GFN1-xTB (tight binding) run on PbGeSi4N8 (F-43m) finished: bulk elastic modulus = 188 GPa
DFT-r2SCAN run on Ca3VSe4 (Pm-3m) finished: bulk elastic modulus = 56 GPa
PET-OMat-S (machine-learned potential) run on NiRu2Co (P3m1) finished: bulk elastic modulus = 229 GPa
DFT-PBEsol run on ZnHg2MgSe4 (Pmm2) finished: bulk elastic modulus = 53 GPa
MACE-MPA-0 (machine-learned potential) run on ZnAu3Mg2 (R-3m) finished: bulk elastic modulus = 87 GPa
PET-OMat-S (machine-learned potential) run on WTa2Si6 (C222) finished: bulk elastic modulus = 195 GPa
r2SCAN+rVV10 run on ordered K0.5Rb0.5Au (Fm-3m) finished: bulk elastic modulus = 20 GPa
EAM (force field) run on Mo4W2TaTi (P4/mmm) finished: bulk elastic modulus = 253 GPa
PET-MAD-S 1.6 (machine-learned potential) run on Al3As2Sb (I-4m2), constrained to the Ga3As2Sb lattice finished: bulk elastic modulus = 64 GPa
DFT-PBE run on fluorite-type SrCl2 (Fm-3m) finished: bulk elastic modulus = 34 GPa; vs observed: bulk modulus 36.81 GPa (fluorite, single crystal, 298 K, adiabatic, Hill average from single-crystal elastic constants, Brillouin scattering)
GFN1-xTB (tight binding) run on BAs (P-6m2) finished: bulk elastic modulus = 74 GPa; vs observed: BAs (cubic, F-43m): bulk modulus 142 GPa (single crystal)
DFT-PBEsol run on ordered AlP0.5As0.5 (R3m) finished: bulk elastic modulus = 79 GPa